DFT results

| compound | space group | method | absorption cross section per unit volume of a small sphere in water from 400 to 700 nm [μm²/μm³] | absorption cross section per unit volume of a small sphere in water from 700 to 1350 nm [μm²/μm³] |
|---|---|---|---|---|
| AlPdIrMg | F4̄3m, #216 | r²SCAN | 24 | 4.9 |
| InRh₄Sc₃ | R3̄m, #166 | r²SCAN | 19 | 5.8 |
| Ga₁₁AuBa | C2/m, #12 | r²SCAN | 6.1 | 1.7 |
| Al₂Ni₃ | P6₃/mmc, #194 | r²SCAN | 20 | 3.9 |
| InAuCa₄N₂ | Amm2, #38 | r²SCAN | 22 | 8.7 |
| In₅Rh₂Ba | Immm, #71 | r²SCAN | 24 | 5.7 |
| Ti5CO2N2 | R-3m | r²SCAN | 47 | 2.8 |
| Ti2PdIn | P4/mmm | r²SCAN | 18 | 6.7 |